- clean Ru(0001) surface, surface Ru atom (bonded to 9 Ru, and to C of the adsorbate; level with the adsorbate-free surface's top heavy atom) beside intact adsorbed (benzene)(1,3-cyclohexadiene)ruthenium, adsorbed at a surface density of 0.99 × 10¹⁴ per cm²: r²SCAN+rVV10 (remark: partly dissociated, with a bond stretched by over 18%; at best metastable, as a reacted form is lower) shortest bond length Ru-Ru 2.60 Å, longest bond length Ru-Ru 2.74 Å, bond length Ru-C (to the adsorbate) 2.15 Å